Calculations on orthorhombic LaAlS₂ [Pmn2₁] with HISS yield an electron effective mass m* of 1.45 mₑ.
Calculations on monoclinic YCuTeS [Cm] with HSE06 yield an electron effective mass m* of 0.70 mₑ.
Calculations on trigonal ScAlWO₆ [P3̄1c] with vdW-DF3-opt1 yield an electron effective mass m* of 2.01 mₑ.
Calculations on rhombohedral Lu₂Y₂GaN₅ [R3̄m] with r²SCAN+D3(BJ) yield an electron effective mass m* of 0.28 mₑ.
Calculations on CsRbAs2F8 [C2] with PBEsol yield an electron effective mass m* of 1.60 mₑ.
With BLYP, we obtain for orthorhombic In₂H₂I₃Br [Fmm2] an electron effective mass m* of 0.28 mₑ.
Calculations on trigonal Ga₂AlPAs₂ [P3m1] with OFR2 yield an electron effective mass m* of 0.09 mₑ.
With LDA, we obtain for triclinic Lu₅TlWO₁₂ [P1] (remark: doubtful) an electron effective mass m* of 0.84 mₑ.
With PBEsol, we obtain for orthorhombic B₃NP₂ [Imm2] an electron effective mass m* of 0.38 mₑ.
With PBEsol, we obtain for tetragonal HgCd₂S₂Se [I4̄m2] (remark: doubtful: the gap is so narrow that the bands may be inverted) an electron effective mass m* of 0.03 mₑ.
Calculations on monoclinic ordered MoS₁.₅Te₀.₅ [Pm] with r²SCAN+D3(BJ) yield an electron effective mass m* of 0.69 mₑ.
With TM, we obtain for MgLuNO [P4/mmm] an electron effective mass m* of 0.19 mₑ.
Calculations on Sr2CaMgO4 [Cmmm] with LDA yield an electron effective mass m* of 0.33 mₑ.
With AK13, we obtain for monoclinic YSbS₃ [P2₁/m] an electron effective mass m* of 0.77 mₑ.
Calculations on tetragonal Cs₂K₂Mg₄Sb₃As [I4mm] with PBEsol yield an electron effective mass m* of 0.15 mₑ.
Calculations on Zn4SeTe3 [I-42m] with LDA yield an electron effective mass m* of 0.09 mₑ.